DFT results

We ran PBE0-D3(BJ)/SMD//B3LYP-D4 on rupture of the Si–O bond of Si(OSiH₃)₂F-OSiH₃ (a molecular model of SiO₂) on water attack assisted by 1,2-diaminoethane in aqueous medium (associative pathway, 3 additional explicit waters, etchant concentration 1 mol/L) (remark: this method missed its lab check) and found that its complexation free energy at 25 °C (reactant complex minus separated reactants) is 35.2 kJ mol⁻¹, its Gibbs energy of activation for TS1 measured from the separated reactants (Si-O formation and H transfer, 25 °C) is 45.7 kJ mol⁻¹, its ΔG(INT1, adduct) at 25 °C relative to separated reactants is -5.0 kJ mol⁻¹, its G_rel of intermediate 2 (adduct, 25 °C, reference: reactants at infinite separation) is 15.6 kJ mol⁻¹, its Gibbs free energy change from the isolated reactants to transition state 3 (silicon–oxygen bond scission) at 25 °C is 30.4 kJ mol⁻¹ and its ΔG(separated reactants → product complex) at 25 °C is -1.5 kJ mol⁻¹.

When the reaction MoOCl4 → MoOCl3* + Cl* on bare Co(0001) (0.84 nm² cell) is calculated with optB88-vdW//r2SCAN+rVV10 (remark: r2SCAN+rVV10 missed its lab check on barriers; a lower path may exist; its electronic state is in doubt), the transition-state energy referenced to the reactants at infinite separation is -3.27 eV.

We ran r2SCAN on r2SCAN+rVV10 geometries on 2H-WS2 (P63/mmc) with As on 1.56% of the S sites (5.7×10²⁰ cm⁻³) (bulk layered crystal, periodic array of neutral dopants, at the undoped r2SCAN+rVV10 lattice, no spin-orbit coupling) (remark: the same calculation in HSE06 missed its lab check) and found that its calculated ΔE_g on doping (host-like band edges) is -0.042 eV.

We ran DFT (r2SCAN) on an In atom (with a share of the trapped electrons; neighbours O at 2.06, 2.20 and 2.25 Å; nearest metal Zn at 2.48 Å; 4.01 Å from the defect) at interstitial H (charge -1; as a hydroxyl; nearest metals Zn at 2.2 Å, Zn at 2.4 Å, In at 2.8 Å, Ga at 2.9 Å and Zn at 3.1 Å) in non-crystalline InGaZnO₄ (remark: not checked against measurements; a learned potential made the glass; metals trap two of the electrons, and in HSE06 such forms are almost never as stable as charge +1; includes a lasting rearrangement of the glass; without the cell's charged background, about 0.2 eV higher per unit of positive charge; with the core hole its sign may differ) and found that its initial-state In 1s binding energy relative to the average for indium in the defect-free film is -0.07 eV and its In 1s binding energy shift in the initial-state approximation, relative to the same atom without the defect is 0.26 eV.

We ran r2SCAN+rVV10 on an O dangling bond (backed by three Hf) near the interface of amorphous HfO2 on monolayer MoS2 (1.5 Å into the amorphous HfO2 from interface 2) (remark: one site in one model; a metastable level in HSE06; the defect moves or rebonds away from this site; the same calculation in HSE06 missed its lab check) and found that its (+1/0) charge transition level above the VBM of monolayer MoS₂ is 0.23 eV.

We ran a collision-limit estimate on ωB97M(2)//PBE0-D3(BJ) on the gas-phase reaction NiCl → Ni + Cl (remark: not checked against measurements; a ground state's spin is unsure) and found that its log10 of the upper limit to the high-pressure-limit rate constant (s⁻¹) at 200 °C is -29.0, its log10 of the upper limit to the high-pressure-limit rate constant (s⁻¹) at 300 °C is -21.3 and its log10 of the upper limit to the high-pressure-limit rate constant (s⁻¹) at 400 °C is -15.9.

When the intermediate in the aqueous cleavage of the Ge-O bond of Ge(OH)3-OSi(OH)3 (a cluster model of SiGe's oxide) by OH⁻ (3 further explicit waters, etchant at 1 mol/L, associative path; at this point: adduct) is calculated with B3LYP-D4/C-PCM, the r(Ge–O_leaving) is 1.905 angstrom.

We ran DFT (r2SCAN) on wurtzite-structure Al₀.₇₅Sc₀.₂₅N with 16.7% of its cation sites occupied by La (unstressed single-domain crystal, disorder represented by a single Al₂₈Sc₁₂La₈N₄₈ quasirandom cell) (remark: not checked against measurements) and found that its piezoelectric tensor element e33 is 1.93 C m⁻², its piezoelectric tensor element e31 is -0.63 C m⁻², its piezoelectric tensor element e15 is -0.53 C m⁻² and its e31,f is -1.64 C m⁻².

When an isolated Rh adatom on Ir(110) is calculated with transition-state theory on r2SCAN+rVV10 with PBEsol's prefactor (remark: this method missed its lab check on barriers; the program warned about an electronic state; the slab's magnetism may be an artefact), the per-path rate constant for hopping in the direction with the second-lowest barrier at 25 °C is 2.1e-14 s⁻¹, the per-path rate constant for hopping in the direction with the second-lowest barrier at 100 °C is 3.2e-09 s⁻¹, the per-path rate constant for hopping in the direction with the second-lowest barrier at 250 °C is 0.0026 s⁻¹ and the per-path rate constant for hopping in the direction with the second-lowest barrier at 400 °C is 4.9 s⁻¹.

When an inhibitor layer of butylamine (bound by BuNH2 + OH* → C4H10N* + H2O) on methylated a-SiO₂ representing SiOCH, with surface densities of 2.8 nm⁻² for Si-CH₃ and 1.4 nm⁻² for OH (surface cell area 1.45 nm²) is calculated with r2SCAN+rVV10 (remark: this method missed its lab check on layers' densities and losses; another form might fill its gaps; one patch of a glass that a learned potential made; the slab may have a lower form; this layer may not form), the full-layer coverage, until sites run out or further molecules gain over 0.6 eV less than the first is 0.7 molecules per nm².

We ran DFT (r2SCAN) on the asymmetric 54.0° grain boundary (-2 -11 8)/(-4 -1 2) (Σ63) in CsCl-type NiAl (remark: not checked against measurements; may depend on the cell's size) and found that its grain-boundary energy γ_GB is 1.19 J/m².

We ran ωB97M-V/SMD//B3LYP-D4 on TS2 for Si–O bond cleavage in Si(OSiH₃)₂(OH)-OH (SiO₂ cluster model) by aqueous HF₂⁻ (3 further explicit waters, etchant at 1 mol/L, associative path; at this point: 2 H transfers) and found that its Wiberg bond index (WBI) for the Si-O bond to the departing group is 0.52, its IAO charge on the central Si atom is 1.90 e and its q_IAO(leaving O) is -0.82 e.

We ran DD-r2SCAN + one-dimensional multiphonon theory with HSE06 coupling on Au replacing Hf in monoclinic hafnium dioxide (space group P2₁/c) (total magnetic moment 1 μB for q = -2 and 0 μB for q = -3) (remark: it has rearranged away from the named sites; the carrier changes its orbital on the way; one vibration describes it poorly; such values missed their lab check badly, and real capture can be far faster) and found that its direct multiphonon electron capture cross-section at 300 K, charge state -2 is 1.1e-23 cm².

When an O atom (neighbours Ga at 1.98 Å (which has 4 O), In at 2.18 Å (5 O), In at 2.27 Å (4 O), In at 2.53 Å (6 O); 2.58 Å from the defect) at an O vacancy holding one H (charge +1; as H on metal; the missing O was bonded to 1 In and 2 Ga; nearest metals Ga at 2.1 Å, In at 2.3 Å, Ga at 2.7 Å, Ga at 3.3 Å and In at 3.5 Å) in In-Ga-O in the amorphous phase (In:Ga at. ratio 3:1) is calculated with HSE06 ΔSCF on r2SCAN geometries (remark: not checked against measurements; a learned potential made the glass; without the cell's charged background, about 0.2 eV higher per unit of positive charge), the ΔBE(O 1s) relative to the O mean in the defect-free film is -0.21 eV.

We ran optB86b-vdW on r2SCAN geometries on substitutional Ru in zirconium (space group P6₃/mmc) (remark: not checked against measurements) and found that its dissolution energy of Ru, referenced to bulk Ru is 0.15 eV.

We ran DFT (r2SCAN) on an In atom (bonded to 5 O; 3.51 Å from the defect) at an O vacancy (charge 0; the missing O was bonded to 2 In, 1 Ga and 1 Zn; nearest metals Ga at 1.3 Å, In at 2.0 Å, In at 2.4 Å, Zn at 2.5 Å and In at 3.5 Å) in amorphous 4:1:1 indium-gallium-zinc oxide (remark: not checked against measurements; a learned potential made the glass; with the core hole its sign may differ) and found that its initial-state In 1s binding energy relative to the average for indium in the defect-free film is 0.19 eV and its In 1s binding energy shift in the initial-state approximation, relative to the same atom without the defect is 0.08 eV.